Simulation summary

r2SCAN50 run on Al1 Cl6 Cs2 Li1 [No. 164] finished: theoretical largest spacing between adjacent energy levels near the Fermi level = 9.316 eV, theoretical gap between the highest occupied and lowest unoccupied levels = 9.316 eV
HSE06 hybrid DFT run on C2 N4 Si1 [No. 224], Ni-on-C substitution, 1 in every 16 substituted finished: theoretical largest spacing between adjacent energy levels near the Fermi level = 3.233 eV, theoretical gap between the highest occupied and lowest unoccupied levels = 2.356 eV